GFN1-xTB (tight binding) predicts that cadmium gallium oxide (space group #111) has a Hill shear modulus of 19.12 GPa, a polycrystalline Young's modulus (Hill) of 49.61 GPa, an elastic stiffness constant C11 of 85.09 GPa, an elastic stiffness constant C12 of 47.31 GPa, an elastic stiffness constant C13 of 25.97 GPa and an elastic stiffness constant C33 of 39.64 GPa.

MACE-MPA-0 (machine-learned potential) predicts that Sc3Pt2Ga (space group P4/mmm) has a Hill shear modulus of 41.03 GPa, a polycrystalline Young's modulus (Hill) of 109.3 GPa, an elastic stiffness constant C11 of 144.7 GPa, an elastic stiffness constant C12 of 103.8 GPa, an elastic stiffness constant C13 of 86.05 GPa and an elastic stiffness constant C33 of 137.4 GPa.